DFT results

compound  space group  system  theory  near-Fermi-level density of states (DOS, window half-width ≈ 0.2 eV) [states/eV per atom]  strain energy [meV/atom]  uniaxial tensile stress (negative in compression) [GPa]
NbW2Si6  No. 69  ε_[001] = +2%, uniaxial  DFT (PBEsol)  0.272  7.120  8.413